{"formula": "gas-phase adduct of Ta(OH)2F3 with H2O preceding protonolysis to Ta(OH)3F2 and HF", "case": "singlet spin state", "xc": "ωB97X-D3(BJ)", "Ta-F distance (bond that the reaction breaks) [Å]": 1.91, "Ta-F Mayer bond order (bond that the reaction breaks)": 0.96, "H-O distance (bond that the reaction breaks) [Å]": 0.97, "H-O Mayer bond order (bond that the reaction breaks)": 0.96, "Ta-O distance (bond that the reaction forms) [Å]": 2.32, "Ta-O Mayer bond order (bond that the reaction forms)": 0.33}